## Ta₃VO₁₀ (space group Pm), external pressure of 2.5 GPa
DFT-HSE06 results
calculated electronic band gap: 2.94 eV